Calculated properties

According to ωB97X-D3(BJ), gaseous SnMeI3 (name: triiodo(methyl)tin) has a zero-point energy of 1.051 eV, a lowest harmonic wavenumber of 53 cm-1 and a highest harmonic wavenumber of 3191 cm-1. According to ωB97X-D3(BJ), gaseous SiMe3(OtBu) (name: (tert-butoxy)trimethylsilane) has a zero-point energy of 6.504 eV.